NaPrTe2 [R-3m] by r2SCAN+rVV10 -> density ρ 5.22 g cm⁻³, energy above the lowest-energy combination of other phases -68 meV/atom
Sc3NiZn2N [Fd-3m] by r²SCAN -> density ρ 5.44 g cm⁻³, energy above the lowest-energy combination of other phases 58 meV/atom, cohesion energy 4.38 eV per atom, DOS(E_F) 0.75 per eV per atom
Rb2BiSbTe4 [R-3m] by r2SCAN+rVV10 -> density ρ 5.59 g cm⁻³, energy above the lowest-energy combination of other phases 1 meV/atom, cohesion energy 2.79 eV per atom
MoTe [P63/m], no spin by r²SCAN -> density ρ 4.24 g cm⁻³, cohesion energy 4.21 eV per atom
CdZn2Sn3O9 [P3c1] by r²SCAN -> density ρ 7.06 g cm⁻³, energy above the lowest-energy combination of other phases 42 meV/atom, cohesion energy 4.31 eV per atom
Hg2HfSe2 [P-3m1] by r2SCAN+rVV10 -> density ρ 9.10 g cm⁻³, energy above the lowest-energy combination of other phases 48 meV/atom, cohesion energy 3.59 eV per atom
Nb14IrAl6C7 [P63/m] by r²SCAN -> density ρ 7.07 g cm⁻³, energy above the lowest-energy combination of other phases 71 meV/atom, cohesion energy 6.71 eV per atom, DOS(E_F) 0.41 per eV per atom
GeSi3H2Br2 [Pm] by r2SCAN+rVV10 -> density ρ 3.02 g cm⁻³, energy above the lowest-energy combination of other phases 92 meV/atom, cohesion energy 3.47 eV per atom
Ce6NbO12 [R-3] by r²SCAN -> density ρ 6.48 g cm⁻³, energy above the lowest-energy combination of other phases -15 meV/atom, cohesion energy 7.03 eV per atom, DOS(E_F) 0.92 per eV per atom
Sc3SbS6 [C2/m] by r²SCAN -> density ρ 3.27 g cm⁻³, energy above the lowest-energy combination of other phases 46 meV/atom, cohesion energy 4.91 eV per atom
Nd3Mn4Sn4 [Immm] by r²SCAN -> density ρ 7.16 g cm⁻³, energy above the lowest-energy combination of other phases -19 meV/atom, DOS(E_F) 0.52 per eV per atom
K5Nb12O32 [P2/m] by r²SCAN -> density ρ 4.09 g cm⁻³, energy above the lowest-energy combination of other phases 16 meV/atom, cohesion energy 6.34 eV per atom, DOS(E_F) 0.10 per eV per atom